formula & case & functional & remark & result \\
\hline
initially bare anatase TiO2(101), after replacing 0.9 O per nm² by S & reaction O(surface) + 1/2 S2(g) → S(surface) + 1/2 O2(g), in-plane supercell area: 1.16 nm2 & r2SCAN+rVV10 & not checked against measurements & mean energy of reaction for building up this coverage from zero 1.88 eV \\
gas-phase ion-pair formation e⁻ + RuCpMe(CO) → RuCp(CO)⁺ + CH3⁻ + e⁻ & - & PBE0-D3(BJ)//ωB97X-D3(BJ) & not checked against measurements & minimum energy thermochemically required for the reaction at 0 K 9.02 eV \\
gaseous TiCl3(SMe) & name: trichloro(methanethiolato)titanium & ωB97M-V without VV10//ωB97X-D3(BJ) & not checked against measurements & average static electronic dipole polarizability 17.0 Å^3 \\
non-crystalline SiO₂ with 4.1 surface OH groups per square nanometer & reaction triazole → C2H2N3* + H* (by N-H scission, opening one of the surface's Si-O bonds; triazole = 1,2,4-triazole), 1.45 nm² periodic slab model & optB88-vdW//r2SCAN+rVV10 & not checked against measurements; one patch of a glass that a learned potential made; the slab has a lower form & reaction energy with the products still adsorbed, referenced to the separated reactants -0.13 eV \\